Simulation summary

crystal; space group; system; method; remark; ΔE_sub [eV]
copper germanium sulfide; Imm2, orthorhombic; Cl(S) (next to 3 Cu and 1 Ge), sublattice concentration 1/15; r²SCAN+D3(BJ)-ATM; doubtful: it includes the strain energy of another functional's geometry; 0.53
Ga6Al2N5P3; Cm, monoclinic; As(P) (site 3 of 3), sublattice concentration 1/6; PET-MAD-S 1.6 (machine-learned potential); -; 0.79
L10 MnPd; P4/mmm, tetragonal; Mg(Mn), sublattice concentration 1/16; GGA-PBEsol; -; -0.80
Ca5Mg; P-6m2; Ag substituting for Mg, 1 in 4; GGA-PBEsol; -; -0.72
U3As4; I-43d; Y substituting for U, 1 in 12; PET-OMat-S (machine-learned potential); -; -1.10
TiRuSi; Pnma, orthorhombic; Hf(Ti), sublattice concentration 1/8; MS1; doubtful: it includes the strain energy of another functional's geometry; -0.10
Cd5Zn3S7Se; P3m1, trigonal; P(S) (site 5 of 7), sublattice concentration 1/21; r²SCAN+rVV10; -; 2.60
Hf2V3Pt; R-3m, rhombohedral; Zn(Pt), sublattice concentration 1/4; MACE-MPA-0 (machine-learned potential); -; 1.89
Ba3SrNb2O9; P-3m1, trigonal; Cs(Ba) (12-fold site), sublattice concentration 1/9; GGA-PBEsol; -; 4.76
chromium mononitride; I4/mmm, tetragonal; H(N), sublattice concentration 1/16; GGA-PBEsol; -; 0.84
Hf3SSe3Te2; P3m1, trigonal; Cl(S), sublattice concentration 1/4; PET-OMat-S (machine-learned potential); doubtful: it includes the strain energy of another functional's geometry; -0.06
Cd7ZnS5Se3; P3m1; As substituting for Se (site 1 of 3), 1 in 9; PET-OMAD-S (machine-learned potential); -; 1.83